Calculated properties

compound & space group & case & method & threshold energy for strong absorption (10 per micrometer) [eV] & reflectance at 589 nm [%] & refractive index n (λ = 589 nm) & imaginary part of the refractive index at 589 nm & refractive index n (λ = 193 nm) & imaginary part of the refractive index at 193 nm & observed \\
\hline
epsilon-molybdenum trioxide & - & sheared by +3% between the [100] and [010] axes & EV93 & 3.116 & 22.09 & 2.774 & 0.000 & 1.638 & 0.956 & unstrained MoO3 (Pnma): refractive index = 2.3 \\
TiCaP2O8 & #12 & biaxially strained by +3.6% in the (100) plane & r2SCAN & 3.388 & 10.74 & 1.975 & 0.000 & 1.731 & 0.353 & - \\
Sc6TeO12 & #148 & 4 GPa & PBE0 & 7.163 & 10.40 & 1.952 & 0.000 & 2.422 & 0.033 & - \\
Cu2SiSe3 & #9 & biaxially strained by +1.5% in the (100) plane & r2SCAN & 1.369 & 31.31 & 3.280 & 0.885 & 2.439 & 1.866 & - \\
Mo3WO12 & Cm & - & r2SCAN+rVV10 & 3.310 & 20.45 & 2.651 & 0.001 & 1.709 & 1.353 & - \\
BeNa2GeP2 & #156 & - & r2SCAN & 2.289 & 33.12 & 3.702 & 0.183 & 1.729 & 2.268 & - \\
wurtz-stannite copper zinc germanium selenide & - & at the lattice parameters of Cu2ZnSiSe4 & HSE06 & 2.211 & 27.55 & 3.148 & 0.417 & 2.545 & 1.591 & - \\
MgCdZnSe3 & P63mc & - & TASK & 3.910 & 14.52 & 2.231 & 0.000 & 2.255 & 1.225 & - \\
CdK2GeSe4 & #82 & - & evGW0@r2SCAN & 3.924 & 14.61 & 2.237 & 0.000 & 2.305 & 1.228 & - \\
calcium stannate & #148 & sheared by +2.25% between the [1-100] and [11-20] axes & BEEF-vdW & 4.207 & 11.28 & 2.011 & 0.000 & 2.276 & 0.475 & - \\
lead orthogermanate & #139 & - & MS0 & 3.169 & 22.38 & 2.796 & 0.000 & 2.673 & 1.974 & - \\
Te2O2SeS & #6 & biaxially strained by -2% in the (001) plane & HSE06+D3 & 3.296 & 24.39 & 2.952 & 0.000 & 1.629 & 1.964 & - \\